Calculated properties

AgIn4AlTe8 in P-42m, at 600 K
functional: r²SCAN+rVV10
lattice thermal conductivity (a): 0.94 W/(m K)
lattice thermal conductivity (b): 0.94 W/(m K)
lattice thermal conductivity (c): 0.53 W/(m K)

CuAlGeS4 in I-4, at 600 K
functional: r2SCAN
lattice thermal conductivity: 4.2 W/(m K)
isotopically pure lattice thermal conductivity: 4.2 W/(m K)
lattice thermal conductivity in 100 nm grains: 2.2 W/(m K)
lattice thermal diffusivity: 2.1 mm²/s
isochoric heat capacity: 1.96 MJ/(m³ K)
heat capacity weighted anharmonic linewidth percent of frequency: 3.8

CuAgF4 in P21/c, monoclinic, at 300 K
functional: r2SCAN
lattice thermal conductivity: 2.4 W/(m K)
isotopically pure lattice thermal conductivity: 2.4 W/(m K)
lattice thermal conductivity in 100 nm grains: 2.1 W/(m K)
lattice thermal diffusivity: 0.85 mm²/s
isochoric heat capacity: 2.79 MJ/(m³ K)
heat capacity weighted anharmonic linewidth percent of frequency: 4.8

Ca2VO3 in Immm, at 600 K
functional: r²SCAN+U
lattice thermal conductivity (a): 12 W/(m K)
lattice thermal conductivity (b): 10 W/(m K)
lattice thermal conductivity (c): 9.8 W/(m K)

NiSr2N2 in I4/mmm, tetragonal, at 300 K
functional: r2SCAN
lattice thermal conductivity: 9.3 W/(m K)
isotopically pure lattice thermal conductivity: 9.5 W/(m K)
lattice thermal conductivity in 100 nm grains: 6.4 W/(m K)
lattice thermal diffusivity: 4.8 mm²/s
isochoric heat capacity: 1.95 MJ/(m³ K)
heat capacity weighted anharmonic linewidth percent of frequency: 1.8

SrVSeO6 in P-31c, at 600 K
functional: r2SCAN
lattice thermal conductivity: 2.5 W/(m K)
isotopically pure lattice thermal conductivity: 2.5 W/(m K)
lattice thermal conductivity in 100 nm grains: 2.2 W/(m K)
lattice thermal diffusivity: 0.85 mm²/s
isochoric heat capacity: 2.97 MJ/(m³ K)
heat capacity weighted anharmonic linewidth percent of frequency: 7.5

V2MgO6 in C2/m, monoclinic, at 300 K
functional: r2SCAN
lattice thermal conductivity: 3.5 W/(m K)
isotopically pure lattice thermal conductivity: 3.5 W/(m K)
lattice thermal conductivity in 100 nm grains: 3.2 W/(m K)
lattice thermal diffusivity: 1.5 mm²/s
isochoric heat capacity: 2.30 MJ/(m³ K)
heat capacity weighted anharmonic linewidth percent of frequency: 4.2

BaCa(HPO4)2 in P21/c, at 300 K
functional: r2SCAN
lattice thermal conductivity: 1.3 W/(m K)
isotopically pure lattice thermal conductivity: 1.3 W/(m K)
lattice thermal conductivity in 100 nm grains: 1.2 W/(m K)
lattice thermal diffusivity: 0.60 mm²/s
isochoric heat capacity: 2.09 MJ/(m³ K)
heat capacity weighted anharmonic linewidth percent of frequency: 3.6

In5As3Se3 in Pmm2, at 600 K
functional: r²SCAN+rVV10
lattice thermal conductivity: 1.3 W/(m K)
isotopically pure lattice thermal conductivity: 1.3 W/(m K)
lattice thermal conductivity in 100 nm grains: 1.1 W/(m K)
lattice thermal diffusivity: 0.94 mm²/s
isochoric heat capacity: 1.41 MJ/(m³ K)
heat capacity weighted anharmonic linewidth percent of frequency: 3.9

GaInZn4O7 in P63/mmc, hexagonal, at 600 K
functional: r2SCAN
lattice thermal conductivity (a): 12 W/(m K)
lattice thermal conductivity (b): 12 W/(m K)
lattice thermal conductivity (c): 6.2 W/(m K)

gamma-MnO2H, at 300 K
functional: r²SCAN+U
lattice thermal conductivity (a): 19 W/(m K)
lattice thermal conductivity (b): 9.9 W/(m K)
lattice thermal conductivity (c): 20 W/(m K)

perovskite CrPrO3, at 600 K
functional: r²SCAN+U
lattice thermal conductivity (a): 3.7 W/(m K)
lattice thermal conductivity (b): 3.8 W/(m K)
lattice thermal conductivity (c): 4.1 W/(m K)

MgScCrS4 in Imma, at 600 K
functional: r2SCAN
lattice thermal conductivity: 6.1 W/(m K)
isotopically pure lattice thermal conductivity: 6.2 W/(m K)
lattice thermal conductivity in 100 nm grains: 3.7 W/(m K)
lattice thermal diffusivity: 3.1 mm²/s
isochoric heat capacity: 1.98 MJ/(m³ K)
heat capacity weighted anharmonic linewidth percent of frequency: 2.0

AlGaMgO4 in P4122, tetragonal, at 300 K
functional: r2SCAN
lattice thermal conductivity: 39 W/(m K)
isotopically pure lattice thermal conductivity: 40 W/(m K)
lattice thermal conductivity in 100 nm grains: 17 W/(m K)
lattice thermal diffusivity: 13 mm²/s
isochoric heat capacity: 2.96 MJ/(m³ K)
heat capacity weighted anharmonic linewidth percent of frequency: 0.65

MnZrTe3 in P21/m, at 300 K
functional: r²SCAN+rVV10
lattice thermal conductivity (a): 1.2 W/(m K)
lattice thermal conductivity (b): 2.2 W/(m K)
lattice thermal conductivity (c): 2.0 W/(m K)

MgGeAs2 in I-42d, at 600 K
functional: r2SCAN
lattice thermal conductivity (a): 6.9 W/(m K)
lattice thermal conductivity (b): 6.9 W/(m K)
lattice thermal conductivity (c): 7.7 W/(m K)

BaCr2S4 in Pmmn, at 300 K
functional: r2SCAN
lattice thermal conductivity: 6.0 W/(m K)
isotopically pure lattice thermal conductivity: 6.1 W/(m K)
lattice thermal conductivity in 100 nm grains: 4.2 W/(m K)
lattice thermal diffusivity: 3.6 mm²/s
isochoric heat capacity: 1.64 MJ/(m³ K)
heat capacity weighted anharmonic linewidth percent of frequency: 0.84

TiAl3Mg2S8 in R-3m, rhombohedral, at 600 K
functional: r2SCAN
lattice thermal conductivity: 3.8 W/(m K)
isotopically pure lattice thermal conductivity: 3.8 W/(m K)
lattice thermal conductivity in 100 nm grains: 2.9 W/(m K)
lattice thermal diffusivity: 1.8 mm²/s
isochoric heat capacity: 2.08 MJ/(m³ K)
heat capacity weighted anharmonic linewidth percent of frequency: 4.2

VAsO4 in P21/c, at 300 K
functional: r2SCAN
lattice thermal conductivity (a): 1.9 W/(m K)
lattice thermal conductivity (b): 1.7 W/(m K)
lattice thermal conductivity (c): 1.1 W/(m K)

CdZnO2 in P3m1, at 300 K
functional: r2SCAN
lattice thermal conductivity (a): 13 W/(m K)
lattice thermal conductivity (b): 13 W/(m K)
lattice thermal conductivity (c): 9.8 W/(m K)

VCrS4 in P-6m2, hexagonal, at 300 K
functional: r²SCAN+rVV10
lattice thermal conductivity (a): 71 W/(m K)
lattice thermal conductivity (b): 71 W/(m K)
lattice thermal conductivity (c): 3.4 W/(m K)

Pb4ZrTi3O12 in I4mm, at 300 K
functional: r2SCAN
lattice thermal conductivity: 2.1 W/(m K)
isotopically pure lattice thermal conductivity: 2.1 W/(m K)
lattice thermal conductivity in 100 nm grains: 1.9 W/(m K)
lattice thermal diffusivity: 0.83 mm²/s
isochoric heat capacity: 2.52 MJ/(m³ K)
heat capacity weighted anharmonic linewidth percent of frequency: 5.6

Dy2SrO4 in Pnma, orthorhombic, at 300 K
functional: r2SCAN
lattice thermal conductivity: 4.5 W/(m K)
isotopically pure lattice thermal conductivity: 4.5 W/(m K)
lattice thermal conductivity in 100 nm grains: 3.2 W/(m K)
lattice thermal diffusivity: 1.9 mm²/s
isochoric heat capacity: 2.40 MJ/(m³ K)
heat capacity weighted anharmonic linewidth percent of frequency: 2.7

RhTe6Br3 in R-3c, at 300 K
functional: r²SCAN+rVV10
lattice thermal conductivity: 1.0 W/(m K)
isotopically pure lattice thermal conductivity: 1.0 W/(m K)
lattice thermal conductivity in 100 nm grains: 0.83 W/(m K)
lattice thermal diffusivity: 0.80 mm²/s
isochoric heat capacity: 1.30 MJ/(m³ K)
heat capacity weighted anharmonic linewidth percent of frequency: 2.3